Computed values

Q: What does PET-OMat-S+D3(BJ) (machine-learned potential) give for Ca2MnSbO6 [C2/m] (remark: not the ground state)?
A: The volume is 12.0 Å³/atom.

Q: What does DFT (LDA) give for C5H11NO2 [P21/c] (P = 2 GPa)?
A: The calculated smallest direct gap is 5.797 eV.

Q: What does TPSS give for InAlPSb [P21/m]?
A: The calculated band gap is 0.00 eV.

Task: estimate the PET-OMat-S (machine-learned potential) result for Au3Sb [Pm-3m].
Answer: formation energy 0.04 eV/atom

Task: estimate the rev-vdW-DF2 result for trigonal Se [P3121] (+1.5% uniaxial strain along [11-20]).
Answer: hole mass (harmonic mean over directions) 0.264 m_e, energy relative to the unstrained cell 0.270 meV/atom and uniaxial stress, positive in tension 0.280 GPa
Experimentally, unstrained Se (trigonal, P3121) has a hole mass of 1.4 m_e (density-of-states).

Q: What does rVV10 give for C30H32N2O2 [P-1] (P = 2 GPa) (remark: without LO-TO splitting)?
A: The highest zone-center phonon is 3128 cm-1.

Q: What does DFT (LDA) give for V2Pt2Se5Te3 [P3m1] (FM)?
A: The calculated band gap is 0.00 eV.

Task: estimate the DFT (r2SCAN) result for Ca2AlGaN2 [P4mm].
Answer: lattice constant a 3.550 Å, lattice constant c 7.580 Å, density 3.562 g/cm³ and mean distance to the nearest neighbour 2.028 Å